Calculated properties

Pt₂GaSn₂(101̄0) surface (No. 194) / RPBE / adsorption energy of CH3 by RPBE 0.87 eV
NdRh2As2 (P4/nmm), (112) surface / RPBE / adsorption energy of CH3 by RPBE 0.78 eV / adsorption energy of C by RPBE 2.59 eV / adsorption energy of C less that of CH3 by RPBE 1.81 eV